Relaxed structures from a DFT study of InCp adsorbed on bare bixbyite In2O3(111)

They can include metastable forms and reference structures, such as a clean host or a free molecule. Learned potentials proposed many of the starting structures, and made any amorphous part.

A slab (C5H5In49O72), relaxed in r2SCAN+rVV10 with the first 40 atoms held:
131
Lattice="14.3236 0 0 -7.1618 12.4046 0 0 0 29" pbc="T T F"
O -0.072 6.263 5
O 1.769 9.211 5
O -1.705 9.331 5
O 3.417 6.011 5.369
O -3.668 6.436 5.37
O 0.243 12.359 5.369
O 10.505 0.03 5.508
O 8.788 2.981 5.468
O 1.933 3.287 5.507
O 5.347 3.3 5.468
O 7.343 6.12 5.468
O 9.039 9.083 5.508
In -0.003 8.268 5.784
In 6.966 1.944 5.857
In 9.152 5.06 5.857
In 5.36 5.396 5.857
In -1.804 5.543 5.966
In 3.259 8.071 5.965
In -1.462 11.191 5.966
In 10.611 2.016 6.104
In 3.6 2.203 6.105
In 1.517 5.307 6.093
In 7.268 8.181 6.105
In -3.327 8.433 6.094
In 1.802 11.065 6.093
In 0.326 2.225 6.333
In -5.4 11.005 6.333
In 5.066 11.575 6.333
O 1.904 0.682 6.372
O 12.775 1.308 6.37
O 6.798 10.41 6.373
O 5.116 0.781 6.595
O 11.085 4.04 6.595
O 5.277 7.579 6.595
O -0.346 4.232 6.854
O 3.665 9.989 6.854
O -3.326 10.585 6.854
O 1.596 7.308 7.069
O -1.633 7.364 7.07
O 0.03 10.133 7.069
O 7.227 2.198 7.972
O 5.449 5.042 7.972
O 8.801 5.16 7.972
O 10.493 1.835 8.229
O 3.502 2.395 8.229
O 7.483 8.17 8.229
O 1.923 4.86 8.407
O -3.916 8.304 8.405
O 1.986 11.639 8.407
O 0.305 1.977 8.481
O -5.605 11.146 8.482
O 5.291 11.683 8.483
In 2.103 0.836 8.709
In 12.543 1.405 8.709
In 6.831 10.161 8.709
In 5.376 1.287 8.754
In 10.515 4.013 8.754
In 5.586 7.1 8.754
In 0.003 4.132 8.99
In 7.159 4.133 8.992
In -3.587 10.331 8.989
In 3.576 10.34 8.989
In 1.742 6.918 9.122
In -2.043 7.432 9.123
In 0.294 10.454 9.122
In 8.715 1.148 9.211
In 3.797 4.278 9.211
In 8.967 6.973 9.211
O -0.303 6.264 9.542
O 1.882 9.008 9.541
O -1.585 9.529 9.54
O -1.938 3.42 9.581
O 5.163 9.016 9.578
O -3.236 12.368 9.581
O 6.837 0.059 9.748
O 10.849 5.891 9.748
O 3.792 6.449 9.748
O 5.514 3.103 10.018
O 8.874 3.223 10.019
O 7.09 6.073 10.018
O 1.713 0.981 10.778
O 12.622 1.003 10.783
O 7.141 10.426 10.78
O 0.296 3.94 11.194
O -3.894 10.165 11.187
O 3.593 10.69 11.19
In 14.322 -0.001 11.439
O 9.062 0.7 11.375
O 3.235 4.204 11.376
O 9.182 7.496 11.375
In -0.331 6.049 11.677
O 1.55 6.944 11.651
O -1.923 7.585 11.65
In 2.084 9.092 11.676
In -1.761 9.662 11.676
O 0.368 10.274 11.651
In -1.588 2.985 11.825
In 5.367 9.538 11.823
In -3.788 12.281 11.825
In 7.069 0.078 11.88
In 10.716 6.083 11.88
In 3.694 6.239 11.88
In 11.052 0.209 12.017
In 1.818 2.725 12.021
In 8.614 9.464 12.02
In 8.955 2.88 12.119
In 5.178 3.205 12.119
In 7.347 6.313 12.119
O 6.977 2.136 12.525
O -1.942 4.971 12.485
O 8.98 4.972 12.525
O 5.523 5.289 12.525
O 3.823 8.239 12.483
O -1.889 11.596 12.484
O 3.635 1.822 12.657
O 10.925 2.233 12.66
O 6.922 8.341 12.655
O -5.684 11.486 12.917
O 0.068 1.731 12.976
O 5.625 11.591 12.96
In -7.124 12.376 14.244
H -5.28 9.166 15.998
H -3.653 11.29 16.149
C -5.597 10.188 16.154
C -4.729 11.318 16.243
H 6.535 9.99 16.269
C 7.422 10.607 16.275
C 1.677 0.048 16.423
C -6.894 12.063 16.411
H 2.038 1.058 16.55
H 13.815 0.211 16.928

A slab (C5H5In49O72), relaxed in r2SCAN+rVV10 with the first 40 atoms held:
131
Lattice="14.3236 0 0 -7.1618 12.4046 0 0 0 29" pbc="T T F"
O -0.072 6.263 5
O 1.769 9.211 5
O -1.705 9.331 5
O 3.417 6.011 5.369
O -3.668 6.436 5.37
O 0.243 12.359 5.369
O 10.505 0.03 5.508
O 8.788 2.981 5.468
O 1.933 3.287 5.507
O 5.347 3.3 5.468
O 7.343 6.12 5.468
O 9.039 9.083 5.508
In -0.003 8.268 5.784
In 6.966 1.944 5.857
In 9.152 5.06 5.857
In 5.36 5.396 5.857
In -1.804 5.543 5.966
In 3.259 8.071 5.965
In -1.462 11.191 5.966
In 10.611 2.016 6.104
In 3.6 2.203 6.105
In 1.517 5.307 6.093
In 7.268 8.181 6.105
In -3.327 8.433 6.094
In 1.802 11.065 6.093
In 0.326 2.225 6.333
In -5.4 11.005 6.333
In 5.066 11.575 6.333
O 1.904 0.682 6.372
O 12.775 1.308 6.37
O 6.798 10.41 6.373
O 5.116 0.781 6.595
O 11.085 4.04 6.595
O 5.277 7.579 6.595
O -0.346 4.232 6.854
O 3.665 9.989 6.854
O -3.326 10.585 6.854
O 1.596 7.308 7.069
O -1.633 7.364 7.07
O 0.03 10.133 7.069
O 7.228 2.198 7.972
O 5.449 5.042 7.972
O 8.801 5.16 7.972
O 10.493 1.835 8.229
O 3.501 2.395 8.23
O 7.483 8.17 8.229
O 1.923 4.861 8.407
O -3.916 8.305 8.407
O 1.985 11.64 8.406
O 0.307 1.977 8.482
O -5.604 11.147 8.481
O 5.291 11.682 8.482
In 2.104 0.835 8.709
In 12.543 1.405 8.71
In 6.832 10.161 8.708
In 5.377 1.287 8.754
In 10.515 4.013 8.754
In 5.586 7.101 8.754
In 0.003 4.133 8.989
In 7.159 4.133 8.992
In -3.587 10.332 8.989
In 3.576 10.341 8.989
In 1.742 6.919 9.122
In -2.044 7.432 9.123
In 0.294 10.454 9.122
In 8.715 1.148 9.211
In 3.796 4.279 9.211
In 8.966 6.973 9.211
O -0.304 6.266 9.541
O 1.881 9.009 9.54
O -1.587 9.531 9.541
O -1.937 3.421 9.579
O 5.165 9.018 9.581
O -3.234 12.369 9.58
O 6.837 0.059 9.748
O 10.849 5.892 9.747
O 3.792 6.45 9.747
O 5.514 3.103 10.019
O 8.874 3.224 10.018
O 7.09 6.073 10.018
O 1.717 0.969 10.783
O 12.619 1.003 10.781
O 7.151 10.427 10.778
O 0.297 3.943 11.19
O -3.899 10.173 11.193
O 3.587 10.691 11.188
O 9.06 0.701 11.376
O 3.235 4.203 11.375
O 9.183 7.496 11.375
In 7.16 12.403 11.44
O -1.925 7.586 11.65
In -0.332 6.049 11.676
O 1.549 6.945 11.651
In 2.084 9.094 11.676
In -1.76 9.663 11.676
O 0.367 10.274 11.651
In -1.588 2.983 11.825
In 5.366 9.54 11.825
In -3.785 12.283 11.825
In 7.07 0.078 11.88
In 10.716 6.082 11.88
In 3.693 6.24 11.88
In 11.049 0.21 12.022
In 1.815 2.724 12.017
In 8.611 9.463 12.019
In 8.953 2.881 12.119
In 5.176 3.205 12.119
In 7.346 6.314 12.118
O 6.975 2.137 12.525
O -1.941 4.97 12.484
O 8.979 4.973 12.525
O 5.521 5.29 12.525
O 3.823 8.239 12.484
O -1.889 11.597 12.484
O 3.631 1.823 12.659
O 10.922 2.236 12.656
O 6.921 8.342 12.656
O 5.626 11.582 12.923
O 0.063 1.733 12.961
O -5.696 11.476 12.972
In 7.121 12.383 14.246
H 10.639 0.095 16.082
H 4.41 9.991 16.201
C 4.513 12.222 16.214
C 12.728 0.698 16.318
H 12.679 1.777 16.324
C 5.009 10.886 16.285
C 6.376 10.92 16.433
C 6.797 12.318 16.422
H 7.042 10.075 16.537
H 0.53 0.273 16.918
